Simulation summary

formula & space group & case & method & density of states within about 0.2 eV of the Fermi energy [states/eV per atom] \\
\hline
ordered Hf1.5Zr1.5N2 & C2/m & - & PBEsol & 0.423 \\
Ag2Cu2Al & Immm & +1.2% biaxial strain in the (100) plane & LDA & 0.271 \\